First-principles data

At the LAK ΔSCF on r2SCAN geometries level, an In atom (neighbours O at 2.02, 2.16, 2.18, 2.20, 2.26 and 2.51 Å; nearest metal Ga at 3.11 Å) in amorphous In-Ga mixed oxide with a molar In-to-Ga ratio of 1:2 (defect-free, quenched sample 5) (remark: not checked against measurements; a learned potential made the glass) shows an In 3d binding energy relative to the average for indium in the defect-free film of 0.05 eV.